Relaxed structures from a DFT study of one N2 molecule in amorphous GeO2

They can include metastable forms, forms that only their symmetry keeps from distorting, and reference structures, such as a clean host or a free molecule. Many lattices were held, and may come from another functional. Learned potentials proposed many of the starting structures, and made any amorphous part.

A cell of the film with one added N2 (36 Ge, 2 N and 72 O atoms), relaxed in r2SCAN+rVV10:
110
Lattice="12.3282 -0.2045 -0.2751 -0.2056 11.8077 -0.1257 -0.2774 -0.1251 11.403" pbc="T T T"
O 7.524 10.114 -0.052
O 10.752 0.069 0.083
O 0.961 1.561 0.231
O 3.453 6.512 0.192
O 7.399 1.303 0.445
O 5.722 8.029 0.352
Ge 7.398 8.463 0.582
Ge 10.077 4.526 0.688
O 11.221 3.213 0.78
Ge 1.335 9.065 0.949
O 0.741 10.686 0.858
O 4.694 2.955 1.117
O 0.792 5.726 1.104
Ge 4.201 7.774 1.183
O 8.567 3.86 1.306
O 3.06 9.128 1.315
Ge 0.268 2.472 1.579
O 10.477 5.993 1.615
Ge 10.522 0.234 1.841
Ge 8.043 2.244 1.778
Ge 12.151 6.405 2.002
O 0.328 8.288 2.201
O 7.985 8.352 2.201
O 10.375 10.371 2.222
O 11.968 1.057 2.426
O 1.561 3.295 2.36
O 9.208 1.162 2.5
O 4.808 0.338 2.58
Ge 5.085 2.091 2.602
O 4.709 7.518 2.84
O 3.029 5.473 2.919
O 6.776 2.425 2.966
Ge 1.635 4.623 3.515
Ge 8.918 7.867 3.597
O 0.263 5.709 3.731
O 5.945 9.92 3.701
O 5.754 5.027 3.751
O 10.629 8.208 3.772
Ge 11.083 9.931 3.763
O 4.129 2.79 3.882
Ge 4.358 6.129 3.852
O 8.588 6.16 3.86
Ge 4.736 11.168 3.912
O 0.477 10.139 4.278
O 3.255 10.333 4.35
O 1.958 0.924 4.529
Ge 7.103 5.699 4.658
O 10.32 11.189 4.749
O 8.29 8.903 4.894
Ge 2.844 2.367 4.995
Ge 6.546 8.932 5.025
Ge 1.782 11.073 4.955
O 1.836 3.794 5.059
O 6.182 7.191 5.075
O 5.516 0.447 5.296
O 3.586 6.408 5.415
O 7.599 4.633 5.946
N 11.146 6.094 6.085
Ge 10.772 -0.177 6.542
O 5.874 9.606 6.497
O 3.533 2.079 6.581
O 1.758 10.888 6.705
Ge 5.061 1.22 6.789
N -0.21 6.048 6.836
O -0.043 0.956 6.852
O 4.935 4.424 6.9
Ge 4.162 5.992 7.02
O 9.53 0.897 7.196
O 6.489 2.182 7.183
Ge 6.575 3.945 7.215
O 10.521 10.054 7.196
O 3.29 8.543 7.301
Ge 4.998 8.727 7.744
O 1.19 3.408 7.81
O 9.841 3.769 7.802
O 5.39 7.017 7.781
Ge 1.975 9.554 7.838
O 4.597 0.081 8.042
O 2.815 5.764 8.09
O 0.458 8.734 8.12
Ge 0.574 1.826 8.251
O 9.123 6.572 8.299
Ge 9.902 2.115 8.417
Ge 11.458 9.455 8.548
O 7.266 4.512 8.722
O 7.94 9.152 8.675
Ge 8.979 4.905 8.846
Ge 2.172 4.361 8.903
O 1.942 1.167 9.066
O 11.511 1.814 9.06
O 7.202 0.004 9.238
Ge 3.313 0.119 9.257
O 5.256 9.53 9.272
O 2.512 10.297 9.341
Ge 8.908 7.89 9.43
Ge 6.861 10.166 9.641
O -0.259 11.138 9.562
O 10.516 8.567 9.718
O 8.767 2.216 9.76
O 5.836 2.571 9.877
O 3.332 3.588 9.971
O 1.016 5.158 9.952
Ge 7.207 1.505 10.133
O 9.683 4.958 10.445
O 3.97 0.72 10.761
Ge 4.338 2.448 10.819
O 8.136 7.35 10.919
O 0.886 7.931 10.906
Ge 1.461 6.273 11.195
Ge -0.142 -0.093 11.334

A cell of the film with one added N2 (36 Ge, 2 N and 72 O atoms), relaxed in r2SCAN+rVV10:
110
Lattice="12.3282 -0.2045 -0.2751 -0.2056 11.8077 -0.1257 -0.2774 -0.1251 11.403" pbc="T T T"
O 7.595 10.253 -0.105
O 10.777 0.021 0.051
N 6.186 5.062 0.133
O 0.979 1.535 0.249
O 3.541 6.633 0.156
O 7.244 1.478 0.36
O 11.453 3.427 0.361
O 5.709 8.348 0.445
Ge 7.422 8.637 0.608
Ge 10.111 4.49 0.706
N 6.762 5.635 0.892
O 0.788 10.734 0.92
Ge 1.329 9.097 1.029
O 4.638 2.888 1.122
O 0.944 5.809 1.158
Ge 4.231 7.861 1.235
Ge 0.217 2.546 1.475
O 3.031 9.135 1.486
O 8.889 3.623 1.625
O 10.537 5.975 1.582
Ge 10.496 0.172 1.801
Ge 8.032 2.102 1.793
O 0.275 8.318 2.236
O 8.119 8.575 2.187
O 10.611 10.355 2.203
Ge -0.136 6.612 2.288
O 8.954 0.731 2.366
O 11.678 1.347 2.371
O 1.503 3.273 2.364
O 4.806 0.262 2.576
Ge 5.069 2.017 2.586
O 4.789 7.444 2.838
O 3.057 5.405 2.909
O 6.759 2.366 2.954
Ge 1.636 4.598 3.51
Ge 8.906 7.927 3.603
O 0.283 5.706 3.745
O 5.924 9.849 3.723
O 5.769 4.978 3.755
Ge 4.368 6.072 3.845
O 8.559 6.21 3.761
O 10.615 8.217 3.846
Ge 11.131 9.916 3.808
O 4.122 2.723 3.869
Ge 4.738 11.118 3.925
O 0.505 10.071 4.412
O 3.261 10.303 4.403
O 1.93 0.889 4.544
Ge 7.129 5.68 4.617
O 10.329 11.195 4.739
O 8.267 8.896 4.942
Ge 2.838 2.332 4.989
Ge 1.804 11.055 5.019
O 1.85 3.771 5.056
O 6.206 7.137 5.124
Ge 6.524 8.886 5.067
O 5.526 0.409 5.292
O 3.593 6.421 5.394
O 7.675 4.589 5.87
Ge 10.768 -0.146 6.53
O 5.834 9.565 6.522
O 3.535 2.05 6.575
O 4.978 4.416 6.748
Ge 5.063 1.188 6.78
O 1.806 10.89 6.77
O -0.022 0.943 6.851
Ge 4.179 5.957 6.983
O 9.542 0.971 7.146
O 6.504 2.154 7.125
Ge 6.6 3.914 7.105
O 10.503 10.108 7.227
O 3.274 8.485 7.35
O 5.378 6.972 7.809
Ge 4.982 8.682 7.785
O 1.121 3.417 7.876
O 9.927 3.816 7.93
Ge 1.97 9.518 7.869
O 4.604 0.049 8.035
O 2.839 5.68 8.043
O 0.434 8.718 8.099
Ge 0.575 1.797 8.269
Ge 9.911 2.123 8.436
O 9.112 6.57 8.354
Ge 11.456 9.459 8.544
O 7.235 4.476 8.632
O 7.961 9.187 8.634
Ge 2.14 4.362 8.939
Ge 8.921 4.905 8.887
O 1.974 1.162 9.045
O 11.497 1.715 9.075
O 7.182 0.036 9.161
Ge 3.32 0.08 9.251
O 5.282 9.514 9.289
Ge 8.893 7.927 9.44
O 2.532 10.258 9.365
Ge 6.88 10.206 9.592
O -0.178 11.091 9.579
O 8.73 2.211 9.741
O 5.702 2.535 9.728
O 10.513 8.579 9.72
O 1.036 5.294 9.936
Ge 7.13 1.55 10.035
O 3.205 3.585 10.098
O 9.227 4.963 10.598
O 3.955 0.684 10.762
Ge 4.291 2.42 10.814
O 8.077 7.468 10.926
O 0.925 8.009 10.953
Ge 1.539 6.357 11.202
Ge -0.109 -0.118 11.336

A cell of the film with one added N2 (36 Ge, 2 N and 72 O atoms), relaxed in r2SCAN+rVV10:
110
Lattice="12.3282 -0.2045 -0.2751 -0.2056 11.8077 -0.1257 -0.2774 -0.1251 11.403" pbc="T T T"
O 7.581 10.053 -0.053
O 10.775 -0.03 0.095
O 3.463 6.46 0.212
O 0.982 1.484 0.276
O 7.315 1.261 0.447
O 5.723 8.012 0.353
Ge 7.412 8.4 0.568
Ge 10.08 4.465 0.686
O 11.226 3.152 0.781
O 0.757 10.628 0.917
Ge 1.345 9.005 1.011
O 4.671 2.925 1.131
O 0.798 5.674 1.134
Ge 4.218 7.72 1.2
O 8.555 3.81 1.281
O 3.071 9.063 1.371
Ge 0.264 2.41 1.601
O 10.471 5.928 1.625
Ge 10.523 0.166 1.843
Ge 8.013 2.201 1.753
Ge 12.141 6.342 2.029
O 0.318 8.226 2.239
O 7.991 8.25 2.186
O 10.327 10.327 2.295
O 11.952 1.001 2.448
O 9.195 1.115 2.429
O 1.55 3.242 2.384
O 4.779 0.295 2.577
Ge 5.057 2.048 2.611
O 4.75 7.434 2.843
O 6.753 2.388 2.948
O 3.013 5.427 2.948
Ge 1.62 4.569 3.541
Ge 8.919 7.819 3.599
O 5.913 9.887 3.704
O 5.76 4.974 3.813
O 0.243 5.649 3.76
O 10.63 8.148 3.803
Ge 11.075 9.875 3.816
O 4.107 2.753 3.896
Ge 4.357 6.068 3.868
O 8.6 6.119 3.918
Ge 4.677 11.11 3.901
O 0.475 10.082 4.271
O 3.217 10.237 4.327
O 1.971 0.858 4.565
Ge 7.104 5.673 4.707
O 10.384 11.135 4.843
O 8.296 8.902 4.858
Ge 2.836 2.317 5.024
Ge 6.557 8.919 5.022
Ge 1.774 11.001 4.973
N 8.018 0.376 5.062
N 8.353 1.436 5.066
O 1.818 3.737 5.081
O 6.201 7.176 5.103
O 5.324 0.429 5.298
O 3.603 6.364 5.436
O 7.595 4.608 5.999
O 5.916 9.587 6.512
Ge 10.64 11.516 6.527
O 3.492 2.079 6.635
O 1.746 10.801 6.724
Ge 5.002 1.191 6.826
O -0.019 0.914 6.929
O 4.931 4.38 6.957
Ge 4.175 5.959 7.043
O 6.457 2.127 7.184
Ge 6.571 3.891 7.25
O 10.639 9.897 7.211
O 3.347 8.499 7.303
O 9.606 0.693 7.438
O 9.85 3.647 7.833
O 5.425 6.967 7.795
Ge 5.053 8.683 7.75
O 1.198 3.377 7.85
Ge 2.019 9.479 7.859
O 4.586 0.033 8.074
O 2.815 5.742 8.102
O 0.542 8.606 8.189
Ge 0.6 1.797 8.315
O 9.142 6.491 8.281
Ge 9.946 2.026 8.535
Ge 11.53 9.32 8.604
O 8.011 9.108 8.675
O 7.292 4.424 8.756
Ge 9.005 4.827 8.845
Ge 2.185 4.338 8.928
O 1.959 1.11 9.119
O 7.217 -0.043 9.239
O 11.569 1.789 9.165
Ge 3.323 0.057 9.308
O 5.317 9.475 9.282
Ge 8.936 7.806 9.423
O 2.545 10.226 9.367
Ge 6.922 10.115 9.639
O -0.233 11.035 9.599
O 8.777 2.154 9.85
O 10.555 8.439 9.752
O 5.814 2.511 9.857
O 3.328 3.552 10
O 1.021 5.134 9.969
Ge 7.191 1.454 10.138
O 9.715 4.907 10.443
O 3.981 0.669 10.804
Ge 4.335 2.402 10.837
O 8.118 7.272 10.89
O 0.898 7.891 10.955
Ge 1.466 6.229 11.228
Ge -0.318 11.637 11.238
